According to r2SCAN+rVV10, Ac4S3Si (I4/mmm) has a DOS(E_F) of 0.37 per eV per atom.
According to r²SCAN, intermetallic Zr2Ni6Al (P-3m1) has a shortest Ni–Al bond length of 2.35 Å and a shortest Zr–Ni bond length of 2.68 Å.
At the r²SCAN level, cadmium zinc sulfide (CdZnS2) (Pmc21) shows a mean Bader basin volume V_Bader of Cd of 20.1 Å³, a mean Bader basin volume V_Bader of Zn of 13.4 Å³ and a mean Bader basin volume V_Bader of S of 27.9 Å³.
At the r²SCAN level, lithium tantalum oxide (Li5TaO5) (C2/c) shows a C11 of 186 GPa, a C12 of 61.5 GPa, a C13 of 30.0 GPa, a C22 of 111 GPa, a C23 of 61.8 GPa and a C33 of 142 GPa.
According to HSE06, lithium manganese fluoride (Li4MnF7) (P-1) has a calculated smallest direct gap of 3.81 eV.
According to HSE06, barium cerium nickel oxide (Ba2CeNiO5) (Cmc21) has a calculated band gap E_g of 3.0 eV.
According to r2SCAN+rVV10, Br2CaI2Sr (C2/m) has an enthalpy of formation of -2.1 eV atom⁻¹.
At the r2SCAN+rVV10 level, intermetallic Ba2Pd (P63mc) shows a mean atomic volume of 45 Å³ per atom.
According to r2SCAN+U, MnHfO3 (R-3) has a conduction-band effective mass of 0.50 m₀.
At the r²SCAN level, intermetallic Zr6RuIr5 (P2/m) shows a DOS(E_F) of 0.63 per eV per atom.
At the r2SCAN+U level, NbO24P6W3 (P1) shows a magnetic moment per atom of 0.1 μB per atom.
At the r²SCAN level, HNpPPt (P3m1) shows an enthalpy of formation of -1.0 eV atom⁻¹.
At the r²SCAN level, Bi2MnRhO8 (Cmmm) shows a 4d orbital population per Rh atom (occupied states) of 7.2, a normalized first moment of the occupied Rh 4d projected density of states about E_F of -2.58 eV, a 2p orbital population per O atom (occupied states) of 4.9 and a normalized first moment of the occupied O 2p projected density of states about E_F of -4.05 eV.
At the r²SCAN level, AcLi2OP (Cmcm) shows a ΔE(VB1–VB2) of 0.24 eV.
At the r²SCAN level, Li2AgPS4 (Pmn21) shows a calculated band gap E_g of 2.9 eV.
At the r²SCAN level, zirconium ruthenium indium silicide (Zr2Ru5InSi2) (P4/mbm) shows a DOS(E_F) of 0.38 per eV per atom.